r²SCAN predicts that In2Se (space group P-3m1) (-1.5% biaxial strain in the (11-20) plane) has a volume of 26.9 Å³ per atom.